{"formula": "SrCaPb", "sg": "Pnma", "case": "(100) surface, against: Si", "xc": "band alignment (HSE06, as a correction to r2SCAN+rVV10)", "remark": "about 0.8 eV less on a face of like energy", "HSE06 conduction band offset relative to silicon [eV]": 2.62}